According to PBEsol on HSE06 geometries, Mg on Al's site next to a vacancy of N in wurtzite AlN in P63mc (charge -1, spin 1/2, about Cs symmetry, nucleus: Al with 4 N at 1.88 to 1.89 Å, 3.04 Å from the atom with the most spin) (remark: the isotropic part lacks core polarization) has an isotropic ²⁷Al hyperfine coupling a of 18.7 MHz and an axial ²⁷Al hyperfine coupling b (A∥ = a + 2b) of 1.42 MHz.
At the HSE06 level, a N atom occupying an O lattice site adjacent to a Mg atom occupying an Al lattice site (N_O–Mg_Al) in sapphire (aluminum(III) oxide) (charge -1, spin 1/2, about C1 symmetry, nucleus: Al with 1 N at 1.88 Å and 5 O at 1.88 to 1.97 Å, 1.88 Å from the atom with the most spin) (remark: the isotropic part lacks core polarization) shows an isotropic ²⁷Al hyperfine coupling a of -26.3 MHz and an axial ²⁷Al hyperfine coupling b (A∥ = a + 2b) of 1.47 MHz.